Computed values

crystal  system  theory  remark  quadrupole coupling C_Q of ⁶⁷Zn [MHz]
a-InGaZnO4 at a low density of 4.75 g/cm³  Zn atom (bonded to 5 O; to 4 O without the defect; 3.53 Å from the defect) at an O vacancy holding one H (charge +1; as H on metal; the missing O was bonded to 2 Ga and 1 Zn; nearest metals Zn at 2.0 Å, Ga at 2.5 Å, Ga at 3.3 Å, In at 3.6 Å and In at 3.7 Å)  HSE06 on r²SCAN geometries  such values missed their lab check; a learned potential made the glass; includes a lasting rearrangement of the glass  18.6